MgCoSi (#129) | derived from the RPA on formation and cohesion (on PBEsol's orbitals) | ΔEf per Mg atom (RPA) -0.98 eV